Calculated properties

formula, space group, case, method, remark, result
trigonal HfSiC2, P3m1, -, MACE-MPA-0+D3(BJ) (machine-learned potential), -, heat of formation -0.08 eV atom⁻¹
orthorhombic NiCo2Si6, Immm, -, GGA-PBE, -, electronic density of states near the Fermi level (within about 0.2 eV) 0.234 states/eV per atom
trigonal WSeTe, P-3m1, "biaxial ε∥ = -1%, (0001) plane", r2SCAN+D3(BJ), -, minimum optical phonon frequency ω_min at the Γ point (imaginary modes negative) 22.43 cm-1
monoclinic GaInSc2Cd2O8, C2/m, "biaxial ε∥ = -2%, (010) plane", rev-vdW-DF2, -, mh* (harmonic average over directions) 1.452 m₀
cubic AlB3As4, P-43m, "biaxial ε∥ = -1.5%, (001) plane", GGA-PBEsol, -, average volume per atom 15.6 Å³/atom
trigonal TiZrVN3, P3m1, shear strain of +4.5% between the [11-20] and [0001] directions, RPBE, -, electronic density of states near the Fermi level (within about 0.2 eV) 0.508 states/eV per atom
trigonal HgCu2SiO4, P-3m1, -, HSE, -, net magnetization 0.06 μ_B/atom
trigonal Al3Ga2InAs6, P31m, -, GGA-PBE, -, heat of formation -0.39 eV atom⁻¹
Cs3Rb3O2Br2, Fmmm, -, GGA-PBE, doubtful: the gap is so narrow that the bands may be inverted, mh* (harmonic average over directions) 0.836 m₀
monoclinic Ga2Al2P3As, Pm, -, DFT-LDA, doubtful, effective mass of electrons 0.30 m₀
cubic Tl3SbCl6, Fm-3m, under 3 GPa, PET-OMat-S (machine-learned potential), -, average volume per atom 32.1 Å³/atom
tetragonal ZnNiTi2, P4/mmm, -, GGA-PBEsol, -, electronic density of states near the Fermi level (within about 0.2 eV) 1.225 states/eV per atom; mean magnitude of the group velocity on the Fermi surface 2.093 10⁵ m/s